Compound	Space group	System	Theory	Remark	Principal ¹⁷O hyperfine value (smallest in size) [MHz]	Principal ¹⁷O hyperfine value (middle in size) [MHz]	Principal ¹⁷O hyperfine value (largest in size) [MHz]	Core-polarization part of the isotropic ¹⁷O hyperfine coupling [MHz]
HfO2	Pca21	Mg on Hf's site, charge -1, spin 1/2, about C1 symmetry, nucleus: O with 1 Mg at 2.11 Å and 2 Hf at 2.24 to 2.26 Å, with the most spin	hybrid DFT (HSE06)	this charge is never the stable one; the electron may be partly the host's own	78.1	79.4	-300	107